Computed values

| Formula | Functional | Remark | Migration barrier of the pair of substitutional W and a vacancy on Mo sites [eV] |
|---|---|---|---|
| W diffusion in bulk bcc Mo | RPBE | the same calculation in r2SCAN missed its lab check | 1.45 |